orthorhombic Ba2MnCo3Sb4 in No. 21 | SCAN+rVV10 (remark: doubtful: it includes the strain energy of another functional's geometry) | alloy formation enthalpy from the I4/mmm parent compounds BaCo2Sb2 and BaMn2Sb2: 13.62 meV/atom